DFT results

crystal & case & theory & remark & nearest Cu neighbour distance from the V solute [Å] & nearest Ta neighbour distance from the V solute [Å] & net atomic charge of the V solute (Bader) [e] & μ$_{Hirshfeld}$(V solute) [Bohr magnetons] & V solute Voronoi volume [Å^3] \\
\hline
V at the coincidence interface of Cu(111) with Ta-terminated WC-type TaN(0001) & most stable site, one solute atom per 0.66 nm², matched at 4:3 surface cells, rotated by 30°, TaN strained by -0.6% and -0.6% & r2SCAN & an idealized interface, with no sites tried inside the TaN & 2.41 & 2.53 & 0.85 & 1.58 & 13.0 \\